We ran PBEsol on HSE06 geometries on an O vacancy with added H and F (charge +2; 0.9 Å into the amorphous InGaZnO4 from the interface; nearest its centre are F at 1.1 Å, Si at 1.7 Å and O at 1.9 Å) in a stack of amorphous InGaZnO4 with an amorphous SiO2 overlayer (model #2) (remark: atoms' shifts narrowly missed their lab check; one small model of the interface) and found that its defect-induced initial-state O 1s binding-energy shift for one atom 3.1 Å from the defect center (2nd highest value among 3 site types at that distance) is 0.59 eV, its initial-state contribution to the defect-induced O 1s binding-energy shift ΔE_B of an individual atom 3.1 Å from the defect center (algebraically largest of 3 distinct shifts at that distance) is 0.68 eV, its defect-induced initial-state O 1s CLS of a single atom at 3.2 Å from the centre of the defect is 1.00 eV, its initial-state contribution to the defect-induced O 1s binding-energy shift ΔE_B of an individual atom 3.4 Å from the defect center (algebraically lower of 2 distinct shifts at that distance) is 0.47 eV, its defect-induced ΔE_B(O 1s) (initial state, averaged over 2 atoms 3.4 Å from the defect center, higher of 2 distinct values there) is 0.60 eV and its defect-induced initial-state In 3d CLS of a single atom at 3.4 Å from the centre of the defect is 0.59 eV.